Simulation summary

transition-state theory on rev-vdW-DF2//r²SCAN+rVV10 run on amorphous Si3N4 with 4.3 NH2 and 4.3 NH per nm², reaction Ru(chd)(CO)3 → Ru(chd)(CO)2* + CO (Ru(chd)(CO)3 = tricarbonyl(1,3-cyclohexadiene)ruthenium), 1.16 nm² cell, gas at 10 Pa (remark: this method missed its lab check on sticking probabilities; its edge-sharing tetrahedra may be unusually reactive; one patch of a glass that a learned potential made; the slab has a lower form) finished: activation energy for reaction out of the adsorbed state from the Arrhenius equation at 250 °C = 1.56 eV, log10 of the rate constant from the adsorbed state in s⁻¹ at 250 °C = -1.8, log10(k_−1/s⁻¹) for the reverse step at 250 °C = 6.3, base-10 logarithm of the reactive sticking coefficient, 250 °C = -14.0
r²SCAN+rVV10 run on amorphous SiO2 with 4.1 OH per nm², tricarbonyl(trimethylenemethane)ruthenium adsorbed on a full inhibitor layer of butyltrihydroxysilane (bound by Si(nBu)(OH)3 + H* → SiC4H11O2* + H2O; 2.8 per nm²), less one molecule per cell,, 1.45 nm² cell (remark: not checked against measurements; one patch of a glass that a learned potential made; the slab has a lower form) finished: molecular E_ads, negative for exothermic adsorption = -0.66 eV
transition-state theory on PBEsol with r²SCAN+rVV10's prefactor run on a single Ag adatom on Ag(111) under 3% of biaxial tension (remark: not checked against measurements; only a scale, as the barrier is under 3 kT) finished: hopping rate per path in the easiest direction at 25 °C = 7.9e+10 s⁻¹, hopping rate per path in the easiest direction at 100 °C = 1.4e+11 s⁻¹, hopping rate per path in the easiest direction at 250 °C = 2.7e+11 s⁻¹, hopping rate per path in the easiest direction at 400 °C = 3.9e+11 s⁻¹
HSE06 (partly with r²SCAN force constants) + T-matrix and Boltzmann transport run on 2H-aluminum nitride, calcium-on-aluminum substitution (Ca(Al)), charge -1, no free-carrier scattering, 1e20 defects/cm³, averaged over directions (remark: the same calculation in r2SCAN missed its lab check on dopants that give free carriers; the defect's scattering is probably a little low) finished: κ_ph at room temperature for a 20 nm phonon-boundary scattering length = 29.1 W/mK, κ_ph at room temperature for a 100 nm phonon-boundary scattering length = 60.5 W/mK, κ_ph at room temperature for a 1000 nm phonon-boundary scattering length = 99.7 W/mK